{"formula": "cubic ordered In0.75Ga0.25P", "sg": "Pm-3m", "xc": "TPSS", "remark": "doubtful: it includes the strain energy of another functional's geometry", "energy of mixing from InP and GaP in the Fm-3m structure [meV/atom]": 33.60}